{"compound": "ordered ZnS0.5Se0.5", "space_group": "P-4m2", "system": "biaxially strained by +0.5% in the (001) plane", "method": "GGA-PBE", "unit-cell edge length a [Å]": 3.974, "c lattice constant [Å]": 5.556, "calculated density [g/cm3]": 4.576, "mean nearest-neighbour distance [Å]": 2.404, "minimum first-shell distance around Se [Å]": 2.467, "d_max from Se to its first coordination shell [Å]": 2.467}